DFT results

Within r2SCAN+rVV10, a two-dimensional crystal of rhombohedral antimony selenide (space group R3̄m) (thickness of 2 layers) is found to have an electron affinity of 4.86 eV. Measurements on Sb2Se3 (Pnma) find an electron affinity of 4.15 eV.

Within DFT-r2SCAN, nitrogen substituting for oxygen (5-fold site) in post-perovskite calcium iridate (1 in every 18 substituted) is found to have a substitution energy of 2.99 eV.

CuCrBr4 (space group P2/m) was studied in vdW-DF-cx, where its density of states within about 0.4 eV of the Fermi level equals 0.665 states/eV per atom, its spin polarisation near the Fermi level equals 62.47 % and its largest spin moment on one atom equals 3.105 μB.

A (100)-oriented surface of CoGa₃ (space group P4₂/mnm) (film 9.4 angstroms in thickness) was studied in DFT (LDA), where its density of states within about 0.2 eV of the Fermi level equals 0.566 states/eV per atom.

Within DFT-PBEsol, a (112̄0)-oriented surface of In₂NP (space group P3m1) (film 7.6 angstroms in thickness) is found to have a calculated band gap of 0.67 eV.

A (100)-oriented surface of AlVO₄ (aluminum vanadate) (space group I4̄m2) (film 7.4 angstroms in thickness) was studied in DFT-PBEsol, where its calculated smallest direct gap equals 1.694 eV.

A (010)-oriented surface of ScSi₂Sn₂Sr (space group Amm2) (film 8.5 angstroms in thickness) was studied in DFT-PBEsol, where its density of states within about 0.2 eV of the Fermi level equals 0.471 states/eV per atom.

Within DFT-PBE, a (112̄0)-oriented surface of AgIn (space group P6̄m2) (film 9.7 angstroms in thickness) is found to have a work function of 3.91 eV.

Within DFT-PBE, a neutral vacancy on the carbon sublattice in 2H-silicon carbide (space group P6₃mc) (+1.5% biaxial strain in the (0001) plane, 36-atom supercell) is found to have a mean outward shift of the defect site's first shell of neighbours of -0.013 Å and a largest shift of a host atom of 0.045 Å.

Within PET-OMat-S (machine-learned potential), Co₂NiRh (space group Pmm2) is found to have a volume of 11.8 Å³/atom.

Within PW91, a thin (110)-oriented layer of Al₂RhRu (thickness: approx. 10 Å) is found to have a work function of 4.76 eV.

Hf₃MoN₂ (space group C2) was studied in rev-vdW-DF2, where its density of states within about 0.4 eV of the Fermi level equals 0.522 states/eV per atom.

Within DFT-PBE, ordered Zn₀.₅Hg₀.₅S₀.₅Te₀.₅ (space group R3m) is found to have a calculated band gap of 0.00 eV.

Within rigid-ion Morse (force field), TiSiO₄ (titanium orthosilicate) (space group F4̄3m) is found to have a shear modulus (Hill average) of 34.41 GPa, a Young's modulus (Hill average) of 93.36 GPa, a highest zone-centre vibration of the computed cell of 1057 cm⁻¹, a Poisson's ratio (Hill average) of 0.357, a longitudinal speed of sound in a polycrystal of 8.935 km/s and a transverse speed of sound in a polycrystal of 4.217 km/s.

Within HSEsol, C₂CoN₂S₂ (space group C2/m) is found to have a magnetic moment of 0.14 μB/atom.

Within PET-OMat-S (machine-learned potential), the (10-10) surface of wurtzite ZnSe (space group P63mc) (10.5 Å film) is found to have a surface energy of 0.27 J/m2. Measurements on ZnSe (F-43m) find a surface energy of 0.6 J/m² ((110) face, fracture energy, fracture experiments).

Within HSE06@PBE, the (010) surface of Ge4SSeTe2 (space group Cm) (6.0 Å film) is found to have an electron affinity of 3.98 eV.

A (112̄0)-oriented surface of ordered AlP₀.₂As₀.₈ (space group R3m) (film 4.0 angstroms in thickness) was studied in DFT-PBEsol, where its surface energy equals 0.69 J/m2.

In2AlGaP3As (space group Amm2) was studied in WC, where its electron effective mass equals 0.09 m_e.

A thin (110)-oriented layer of AlAs (aluminum arsenide) (thickness: approx. 10 Å) was studied in PBE0@PBE, where its ionization potential equals 6.10 eV.

hcp lead was studied in optB88-vdW, where its density of states within about 0.2 eV of the Fermi level equals 0.600 states/eV per atom and its mean Fermi velocity equals 9.768 10⁵ m/s.

Within DFT (LDA), C₃Ta₂Ti (space group I4/mmm) is found to have a density of states within about 0.2 eV of the Fermi level of 0.313 states/eV per atom.

Ga substituting for Sn (site 1 of 2) in AuSn2 (space group Pbca) (1 in 16) was studied in PET-OMat-S (machine-learned potential), where its substitution energy equals 0.03 eV.

Within rev-vdW-DF2, a sheet of WS2 (space group P63/mmc) (1 layer) (remark: doubtful: it includes the strain energy of another functional's geometry) is found to have a formation energy of -0.95 eV/atom.